First-principles data

With r2SCAN, we obtain for YAsS (space group Pnma, no. 62) a polycrystalline shear modulus in the Voigt-Reuss-Hill approximation of 56.85 GPa, a polycrystalline Young's modulus (Hill) of 140.1 GPa, a Poisson's ratio (Voigt–Reuss–Hill average) of 0.232, a vL (polycrystal) of 5.595 km/s, a transverse wave speed cT in a polycrystalline solid of 3.305 km/s and a θD from the mean sound velocity of 396.2 K.
With HSE06+D3(BJ), we obtain for CH3Cl (space group P2_1/c, no. 14) (under 2 GPa) an atomic volume of 10.5 Å³ per atom.
Calculations on ZnGa2Se4 (space group Fd-3m, no. 227) (-1.5% uniaxial strain parallel to [110]) with PBEsol yield a strain-induced change in total energy of 1.212 meV per atom and a σ_uniaxial (tensile > 0) of -1.153 GPa.
With PBEsol, we obtain for Cs4BiAsO5 (space group Cm, no. 8) (remark: doubtful) a harmonic mean of the directional hole effective masses of 3.700 m0.